monoclinic ordered W0.5Mo0.5S0.75Te1.25 in No. 6, biaxial ε∥ = -3.6%, (001) plane
functional: rev-vdW-DF2
atomic volume: 21.3 Å³/atom

monoclinic Pt3PdGe2Si2 in No. 6, biaxial ε∥ = +1.5%, (010) plane
functional: LDA
atomic volume: 15.4 Å³/atom

orthorhombic ordered Sr5Ge1.5Si1.5 in No. 22, biaxial ε∥ = +3%, (100) plane
functional: PET-OMAD-S (machine-learned potential)
atomic volume: 33.0 Å³/atom

TaNbAsP in Imm2, -1% uniaxial strain along [100]
functional: PBE
atomic volume: 16.7 Å³/atom